Calculated properties

According to r2SCAN+rVV10, Gd-substituted polar orthorhombic HfO₂ with Gd on 12.5% of cation sites and 3.12% of the O sites vacant to compensate it (in-plane cell vectors of the polar phase's (001) plane scaled by +2% biaxial strain, own orientation of lowest energy, one special quasi-random Hf₂₈Gd₄O₆₂ cell) has a mean atomic charge of Gd from Bader analysis of 2.21 e, a mean atomic charge of Hf from Bader analysis of 2.72 e and a mean atomic charge of O from Bader analysis of -1.37 e. At the r2SCAN+rVV10 level, gadolinium-doped Hf₀.₅Zr₀.₅O₂, antipolar orthorhombic phase (Pbca), 6.25% of cation sites doped, 1.56% of oxygen sites vacant as compensation (in-plane cell vectors of the polar phase's (001) plane scaled by +2% biaxial strain, own orientation of lowest energy, one special quasi-random Hf₁₅Zr₁₅Gd₂O₆₃ cell) shows a mean atomic charge of Gd from Bader analysis of 2.20 e, a mean atomic charge of Hf from Bader analysis of 2.73 e, a mean atomic charge of Zr from Bader analysis of 2.68 e and a mean atomic charge of O from Bader analysis of -1.36 e. At the r2SCAN+rVV10 level, polar orthorhombic (Pca21) HfO2 with Gd on 6.25% of the cation sites and compensating vacancies on 1.56% of the O sites (clamped to the polar phase's (111) plane at +2% biaxial strain, in its own lowest orientation, one quasi-random Hf30Gd2O63 cell) shows a mean atomic charge of Gd from Bader analysis of 2.20 e, a mean atomic charge of Hf from Bader analysis of 2.73 e and a mean atomic charge of O from Bader analysis of -1.37 e.